First-principles data

Q: What does Boltzmann equation in r2SCAN+rVV10 give for Mg2HgCdTe4 in No. 121?
A: The share of the lattice thermal conductivity that is tunnelling between modes at 300 K by the Boltzmann equation in r2SCAN is 5.00 %, the ratio of the best direction's lattice thermal conductivity to the worst's at 300 K by the Boltzmann equation in r2SCAN is 1.44, the lattice thermal conductivity in its worst direction at 300 K by the Boltzmann equation in r2SCAN is 1.26 W/(m K), the mean width of the phonons, as a share of their frequency, at 300 K by the Boltzmann equation in r2SCAN is 2.40 % and the mean lattice thermal conductivity in r2SCAN with dispersion forces at 300 K is 1.63 W/(m K).

Task: estimate the Boltzmann equation in r2SCAN result for SrCa3O4 in No. 221.
Answer: share of the lattice thermal conductivity that is tunnelling between modes at 300 K by the Boltzmann equation in r2SCAN 3.28 %, ratio of the best direction's lattice thermal conductivity to the worst's at 300 K by the Boltzmann equation in r2SCAN 1.00, lattice thermal conductivity in r2SCAN at 300 K in the worst direction 11.0 W/(m K), mean width of the phonons, as a share of their frequency, at 300 K by the Boltzmann equation in r2SCAN 2.91 % and mean lattice thermal conductivity at 300 K by the Boltzmann equation in r2SCAN 10.97 W/(m K)

Q: What does Boltzmann equation in r2SCAN+rVV10 give for BeTe in No. 216?
A: The share of the lattice thermal conductivity that is tunnelling between modes at 300 K by the Boltzmann equation in r2SCAN is 0.26 %, the ratio of the best direction's lattice thermal conductivity to the worst's at 300 K by the Boltzmann equation in r2SCAN is 1.00, the lattice thermal conductivity in its worst direction at 300 K by the Boltzmann equation in r2SCAN is 83.41 W/(m K), the mean width of the phonons, as a share of their frequency, at 300 K by the Boltzmann equation in r2SCAN is 0.20 % and the mean lattice thermal conductivity in r2SCAN with dispersion forces at 300 K is 83.41 W/(m K).

Task: estimate the Boltzmann equation in r2SCAN+rVV10 result for CdBeSe2 in No. 33.
Answer: share of the lattice thermal conductivity that is tunnelling between modes at 300 K by the Boltzmann equation in r2SCAN 1.80 %, ratio of the best direction's lattice thermal conductivity to the worst's at 300 K by the Boltzmann equation in r2SCAN 1.19, lattice thermal conductivity in its worst direction at 300 K by the Boltzmann equation in r2SCAN 6.00 W/(m K), mean width of the phonons, as a share of their frequency, at 300 K by the Boltzmann equation in r2SCAN 0.90 % and mean lattice thermal conductivity in r2SCAN with dispersion forces at 300 K 6.55 W/(m K)

Q: What does Boltzmann equation in r2SCAN+rVV10 give for ZnAl4As4Se in R3m?
A: The share of the lattice thermal conductivity that is tunnelling between modes at 300 K by the Boltzmann equation in r2SCAN is 0.43 %, the ratio of the best direction's lattice thermal conductivity to the worst's at 300 K by the Boltzmann equation in r2SCAN is 1.96, the lattice thermal conductivity in its worst direction at 300 K by the Boltzmann equation in r2SCAN is 14.81 W/(m K), the mean width of the phonons, as a share of their frequency, at 300 K by the Boltzmann equation in r2SCAN is 0.49 % and the mean lattice thermal conductivity in r2SCAN with dispersion forces at 300 K is 24.32 W/(m K).

Task: estimate the Boltzmann equation in r2SCAN result for RuAs4 in No. 12.
Answer: share of the lattice thermal conductivity that is tunnelling between modes at 300 K by the Boltzmann equation in r2SCAN 0.18 % and mean width of the phonons, as a share of their frequency, at 300 K by the Boltzmann equation in r2SCAN 0.28 %

Task: estimate the Boltzmann equation in r2SCAN result for CdTeO4 in Pbcn.
Answer: share of the lattice thermal conductivity that is tunnelling between modes at 300 K by the Boltzmann equation in r2SCAN 5.00 %, ratio of the best direction's lattice thermal conductivity to the worst's at 300 K by the Boltzmann equation in r2SCAN 1.71, lattice thermal conductivity in its worst direction at 300 K by the Boltzmann equation in r2SCAN 3.74 W/(m K), mean width of the phonons, as a share of their frequency, at 300 K by the Boltzmann equation in r2SCAN 1.70 % and mean lattice thermal conductivity in r2SCAN at 300 K 4.78 W/(m K)

Task: estimate the Boltzmann equation in r2SCAN result for Mg2Si2AsP3 in No. 5.
Answer: share of the lattice thermal conductivity that is tunnelling between modes at 300 K by the Boltzmann equation in r2SCAN 0.53 %, ratio of the best direction's lattice thermal conductivity to the worst's at 300 K by the Boltzmann equation in r2SCAN 1.21, lattice thermal conductivity in its worst direction at 300 K by the Boltzmann equation in r2SCAN 18.42 W/(m K), mean width of the phonons, as a share of their frequency, in r2SCAN at 300 K 0.6 % and mean lattice thermal conductivity in r2SCAN at 300 K 19.91 W/(m K)